{"compound": "TiGeO3", "space_group": "R-3", "system": "O vacancy", "method": "r2SCAN+rVV10, against HSE06's band edges", "donor ionization energy [eV]": 0.79, "energy separation between the deepest defect level and the nearest band edge [eV]": 0.89}